At the r2SCAN+rVV10 level, the (01-12) surface plane of IrTa8 [No. 148] shows a WF of 4.1 eV.

When Zr5Si3 (P63/mcm) is measured, the Young's modulus is 220 GPa. According to DFT (r2SCAN), Mn5Si3-type Zr5Si3 [P63/mcm] has a modulus of elasticity in shear of 89 GPa and an E of 218 GPa.

According to DFT (r2SCAN), the (001) surface of CaSc4Rh5 [P4/mmm] has a WF of 2.3 eV.

At the DFT (r2SCAN) level, the (310) surface plane of ZrY4N5 [No. 87] shows an E_surf of 1.2 J/m2.